Crystal & Symmetry & Case & Theory & Remark & Result & lab value \\
\hline
WO$_{2}$ (tungsten dioxide) & No. 194 & - & GW (G0W0 from PBE) & - & theoretical minimum vertical band gap 2.232 eV & - \\
vacancy-ordered double perovskite Cs2SnBr6 & Fm-3m & - & DFT-PBEsol & - & theoretical minimum vertical band gap 1.275 eV & - \\
Hf$_{3}$CN$_{2}$ & No. 11 & -1% biaxial strain in the (001) plane & BLYP & - & average DOS within approximately ±0.4 eV of the Fermi level 0.256 states/eV per atom & - \\
ordered ZnGe$_{0.5}$Si$_{0.5}$N$_{2}$ & No. 7 & +1.5% biaxial strain in the (001) plane & DFT-PBEsol & - & mean atomic volume 11.0 Å3/atom & - \\
alpha-tin & - & - & SCAN & - & isotropic Poisson ratio (VRH) 0.267; Vickers hardness H$_{V}$ from an empirical formula 3.484 GPa; polycrystalline P-wave velocity 3.604 km/s; v$_{t}$ (polycrystal) 2.031 km/s; elastic Debye temperature θ$_{D}$ 205.2 K & Debye temperature = 210 K (gray, calorimetric, low-temperature limit); Sn (I41/amd): Knoop hardness = 7.2 kgf/mm² (polycrystal, 50 g load), longitudinal speed of sound = 3.3 km/s (isotropic), transverse speed of sound = 1.67 km/s (293 K, isotropic solid); Sn (beta (white tin), I41/amd): Poisson's ratio = 0.33 \\
FeNiO$_{3}$ & No. 148 & - & DFT-PBE & - & a-axis length 4.872 Å; unit-cell parameter c 13.43 Å; density 5.867 g/cc; mean nearest-neighbor separation 1.898 Å & - \\
W$_{2}$MoSi$_{6}$ & No. 12 & - & MACE-MPA-0 (machine-learned potential) & - & lowest zone-centre optic mode frequency (negative when imaginary) 134.4 cm^-1 & - \\
spinel CdIn2O4 & Fd-3m & +1.6% biaxial strain in the (001) plane & DFT-PBE & - & strain-induced change in total energy 2.843 meV/atom; direction-averaged in-plane stress σ$_{ip}$ (positive for tension) 2.068 GPa & - \\
rutile titanium dioxide & No. 136 & - & r2SCAN+rVV10 & doubtful: it includes the strain energy of another functional's geometry & heat of formation -3.38 eV atom⁻¹ & formation enthalpy = -942 kJ/mol (rutile, 298 K) \\
La$_{6}$ZnInC$_{2}$ & No. 123 & - & SevenNet-0 (machine-learned potential) & - & elastic constant C$_{44}$ 10.10 GPa & - \\
half-Heusler ScPdSb & F-43m & +0.75% biaxial strain in the (110) plane & DFT-PBE & - & strain-induced change in total energy 1.327 meV/atom; direction-averaged in-plane stress σ$_{ip}$ (positive for tension) 1.267 GPa & - \\
Ni3Pd & Fm-3m & - & SCAN & doubtful: it includes the strain energy of another functional's geometry & heat of formation 0.15 eV atom⁻¹ & - \\